crystal & symmetry & theory & electronic density of states near the Fermi level (within about 0.4 eV) [states/eV per atom] \\
\hline
La3YZn3Ga & R3m & rVV10 & 0.942 \\